PBE+D3(BJ) run on ordered Ge0.5Si0.5O2 [Cmmm, #65], neutral v_Ge, supercell of 24 atoms (remark: doubtful: the moment doesn't fit the electron count, so bands are partly filled on this k-mesh) finished: net spin moment of the cell = 3.447 μB, largest spin moment on one atom = 0.397 μB
optB86b-vdW run on scandium chloride [R-3, #148], neutral v_Sc, biaxial ε_∥ = +1.5% on (0001), 32 atoms/cell finished: net spin moment of the cell = 3.001 μB, largest spin moment on one atom = 0.381 μB
DFT-LDA run on mixed-valence perovskite AuCsBr3, neutral v_Au (4-fold site), supercell of 30 atoms (remark: doubtful) finished: net spin moment of the cell = 0.000 μB, largest spin moment on one atom = 0.000 μB
revPBE run on aluminum nitride [Cmc21, #36], Cd_Al, +3% equibiaxial strain parallel to (10-10), Cd doping level 12.5% finished: net spin moment of the cell = 1 μB, largest spin moment on one atom = 0.104 μB
DFT-LDA run on Al2PAs [R3m], neutral Al vacancy (next to 3 As and 1 P), 28-atom cell (remark: doubtful: the moment doesn't fit the electron count, so bands are partly filled on this k-mesh) finished: net spin moment of the cell = 0.808 μB, largest spin moment on one atom = 0.145 μB
r²SCAN+D3(BJ) run on ordered Hf0.25Zr0.75O2 [I-42m, #121], Ta_Zr (site 1 of 2), 1 of 12 replaced finished: net spin moment of the cell = 1 μB
revPBE+D3(BJ) run on ordered SnS1.75Se0.25 [Pm, #6], Sb_Sn (site 4 of 4), 1 of 8 replaced (remark: doubtful: the moment doesn't fit the electron count, so bands are partly filled on this k-mesh) finished: net spin moment of the cell = 0.550 μB, largest spin moment on one atom = 0.089 μB
DFT-LDA run on Al4Se3S [P3m1], Cd substituting for Al (site 2 of 4), 1 in 16 (remark: doubtful) finished: net spin moment of the cell = 0.018 μB, largest spin moment on one atom = 0.001 μB
PBE+D3 run on zinc chloride [P42/nmc, #137], Sb_Zn, 1 of 8 replaced finished: net spin moment of the cell = 1 μB, largest spin moment on one atom = 0.710 μB
PBE+D3(BJ) run on ordered WS1.5Se0.5 [P-3m1, #164], Nb_W (next to 3 S and 3 Se), with 8.33% niobium (remark: doubtful) finished: net spin moment of the cell = 0.249 μB, largest spin moment on one atom = 0.047 μB
r²SCAN+D3(BJ) run on ZrSSe [P3m1], neutral S vacancy (site 1 of 3), 36-atom cell (remark: doubtful: the moment doesn't fit the electron count, so bands are partly filled on this k-mesh) finished: net spin moment of the cell = 1.777 μB, largest spin moment on one atom = 0.193 μB
SCAN run on Ge5Si [P-3m1, #164], In_Ge (site 3 of 5), with 10% indium (remark: doubtful) finished: net spin moment of the cell = 0.333 μB, largest spin moment on one atom = 0.067 μB
DFT (PBEsol) run on zinc blende titanium carbide, neutral Ti_i, supercell of 54 atoms (remark: doubtful: the moment doesn't fit the electron count, so bands are partly filled on this k-mesh) finished: net spin moment of the cell = 2.227 μB, largest spin moment on one atom = 0.267 μB
DFT (PBE) run on Mg4TeSe3 [R3m], As substituting for Se (site 1 of 3), under -3% of biaxial strain in the (0001) plane (on the ordered crystal's own axes), 1 in 12 (remark: doubtful: the moment doesn't fit the electron count, so bands are partly filled on this k-mesh) finished: net spin moment of the cell = 0.556 μB, largest spin moment on one atom = 0.140 μB
PBEsol+D3(BJ) run on ordered In0.2Ga0.4Al0.4As [Cm, #8], neutral v_As (next to 1 Ga and 3 In), supercell of 30 atoms (remark: doubtful) finished: net spin moment of the cell = 0.099 μB, largest spin moment on one atom = 0.021 μB
DFT (PBE) run on ZnMg2O3 [P-3m1, #164], P_O (next to 6 Mg), 1 of 27 replaced finished: net spin moment of the cell = 1 μB, largest spin moment on one atom = 0.316 μB